Within DFT (PBE), ordered In0.5Al0.5Sb in R3m (under uniaxial strain of -1% in the [0001] direction) (remark: doubtful: the gap is so narrow that the bands may be inverted) is found to have an electron effective mass of 0.02 m0. Li2BaTa2O7 in I4/mmm (under uniaxial strain of +1.5% in the [110] direction) was studied in r2SCAN meta-GGA, where its electron effective mass equals 0.45 m0. Lu2ScAlO6 in I4/m was studied in DFT (PBE), where its electron effective mass equals 0.91 m0. AlBiFe2O6 in R3 (under uniaxial strain of +1.5% in the [0001] direction) was studied in DFT (PBE), where its electron effective mass equals 1.64 m0. Within DFT (PBE), 2H-AgGaO2 (ε_biax = -3.6% in the (0001) plane, all other strains zero) is found to have an electron effective mass of 0.32 m0. Within PBE+D3(BJ), InSbCl3I3 in P3 (lattice parameters set to BiSbCl3I3 values) (remark: doubtful) is found to have an electron effective mass of 0.83 m0. Within DFT (PBEsol), cubic perovskite CsCaF3 in Pm-3m is found to have an electron effective mass of 0.44 m0. Within revPBE, Li2TaSbO6 in R3 is found to have an electron effective mass of 0.67 m0. ordered Sc0.6In0.4N in C2/m (under uniaxial strain of +1% in the [001] direction) was studied in DFT (PBE) (remark: doubtful: the differences between the cells may be largely numerical noise or rounding), where its electron effective mass equals 0.52 m0. Within rSCAN, ordered W0.25Mo0.75Te2 in P-6m2 (under uniaxial strain of +3% in the [0001] direction) is found to have an electron effective mass of 0.52 m0. Within DFT (PBE), an atomically thin sheet of ordered Hf0.5Ti0.5S3 is found to have an electron effective mass of 0.59 m0. CsGeCl3 in Pm-3m (on the lattice of CsGeBr3) was studied in AM05, where its electron effective mass equals 0.24 m0. Within PBE+D3(BJ), In3GaTeSe3 in P3m1 (under uniaxial strain of +1% in the [0001] direction) is found to have an electron effective mass of 0.08 m0. GaAl2P3 in P3m1 was studied in DFT-LDA, where its electron effective mass equals 0.38 m0. thortveitite (Sc2Si2O7) in C2/m (-2% biaxial strain in the (001) plane) was studied in DFT (PBEsol), where its electron effective mass equals 1.94 m0. Within rVV10, Ge2SSe in Pmn21 (remark: doubtful) is found to have an electron effective mass of 0.32 m0. Within DFT-LDA, ZrGeO4 in P21 is found to have an electron effective mass of 0.60 m0. alpha-SnS in Pnma (+1% axial strain along [001] at fixed cross-section) was studied in rev-vdW-DF2, where its electron effective mass equals 0.20 m0. Experimentally, unstrained SnS (orthorhombic, Pnma) has an electron mass of 0.45 m_e (density-of-states). ordered Mg0.5Zn0.5O in Cm was studied in TPSS, where its electron effective mass equals 0.26 m0. Sn2BiTaO6 in R-3 was studied in DFT-LDA, where its electron effective mass equals 1.09 m0. Within DFT (PBEsol), BaCaTi2O6 in I-42m (remark: doubtful) is found to have an electron effective mass of 1.16 m0. ScB2N3 in Fmm2 was studied in vdW-DF-cx, where its electron effective mass equals 0.49 m0. Within DFT (PBEsol), Sc2InAlN4 in Pmmm is found to have an electron effective mass of 0.26 m0. Within DFT (PBEsol), ordered Hf0.25Zr0.75O2 in P-42m (ε_biax = -3% in the (110) plane, all other strains zero) is found to have an electron effective mass of 0.77 m0. Within GFN1-xTB (tight binding), Si2C3 in I-4m2 (+1.2% uniaxial strain along [001]) is found to have an electron effective mass of 0.54 m0. Within DFT-LDA, Cu2Al2SSe3 in C2 is found to have an electron effective mass of 0.14 m0. Within DFT (PBEsol), HfSn3O8 in P2/m is found to have an electron effective mass of 0.25 m0. Co3InPbS2 in R-3m was studied in DFT (PBE) (remark: doubtful: the gap is so narrow that the bands may be inverted), where its electron effective mass equals 1.58 m0. An atomically thin sheet of HfZrSeS3O2 (-1% equibiaxial in-plane strain) was studied in DFT-LDA, where its electron effective mass equals 0.76 m0. Within DFT (PBEsol), Tl3AsSe2S in Cm (+1.6% uniaxial strain along [001]) is found to have an electron effective mass of 0.33 m0. Within DFT (PBEsol), ZnGeTi2O6 in R3 is found to have an electron effective mass of 1.81 m0. Na2Be2AsSb in P-6m2 was studied in PBE+D3(BJ), where its electron effective mass equals 0.46 m0.